{"compound": "Ti-alloyed polar Pca2₁ ZrO2 with Ti on 25% of cation sites", "system": "stress-free, one quasi-random Zr24Ti8O64 cell, uniform polarization reversal with oxygen crossing the cation planes, through Pbcm", "method": "DFT (r2SCAN)", "remark": "not checked against measurements", "energy of the polarization-reversed state with respect to the starting state, for a fixed dopant arrangement [meV per formula unit]": 6.0, "Ps = ΔP/2 along the c axis [μC cm⁻²]": 93.7}